When the (001) surface of ZrTiO4 (I4_1/a) (10.4 Å film) is calculated with PBEsol, the avg. NN distance rNN is 1.885 Å, the geometric slab thickness excluding atomic radii is 9.644 Å and the minimum interatomic distance is 1.844 Å. When the (11-20) surface of HfSiC2 (R3m) (8.2 Å film) is calculated with PBEsol, the avg. NN distance rNN is 1.928 Å, the geometric slab thickness excluding atomic radii is 6.902 Å and the minimum interatomic distance is 1.809 Å. When the (11-20) surface of VBGe2 (P3m1) (3.6 Å film) is calculated with PBEsol, the avg. NN distance rNN is 2.185 Å, the geometric slab thickness excluding atomic radii is 3.152 Å and the minimum interatomic distance is 2.069 Å. We ran PBE on the (11-20) surface of AlBN2 (R3m) (5.7 Å film) and found that its avg. NN distance rNN is 1.588 Å, its geometric slab thickness excluding atomic radii is 5.005 Å and its minimum interatomic distance is 1.435 Å.